| compound | system | functional | remark | vertical level above valence band of Si (charge +2 to +1) [eV] | relaxation energy after the vertical transition (charge +2 to +1) [eV] | mass-weighted displacement ΔQ between the charge states (+2/+1) [amu^½ Å] |
|---|---|---|---|---|---|---|
| O vacancy near the interface of HfO2/SiO2 on the (001) surface of Si | a-HfO2 region, 1.8 Å from interface 3 (second interface of SiO2 with HfO2), 3-fold coordinated to Hf | DFT-HSE06 | one site in one model; a lower structure may be missing; this method missed its lab check | 2.06 | 1.14 | 6.6 |